Calculated properties

Q: What does r2SCAN meta-GGA give for Y4C2P (Cmcm, #63)?
A: The field gradient Vzz (C) is 0.36 ×10²¹ V/m² and the field gradient Vzz (P) is -3.35 ×10²¹ V/m².

Task: estimate the r2SCAN + SOC result for Li2CrTiSe4 (P2/m, #10).
Answer: orbital moments (spins along [203], Cr) 0.003 μB, orbital moments (spins along [203], Ti) -0.024 μB, orbital moments (spins along b, Cr) 0.002 μB and orbital moments (spins along b, Ti) -0.012 μB

Q: What does r2SCAN meta-GGA give for KSn4(PO4)3 (R3c, #161) (calculated at 300 K)?
A: The lattice thermal conductivity within one 100 nm grain (a) is 0.80 W/(m K), the lattice thermal conductivity within one 100 nm grain (b) is 0.80 W/(m K) and the lattice thermal conductivity within one 100 nm grain (c) is 0.87 W/(m K).

Task: estimate the r2SCAN+rVV10 shifted to the HSE06 gap result for CsCuPaTe3 (Cmcm, #63).
Answer: birefringence at 589 nm 0.367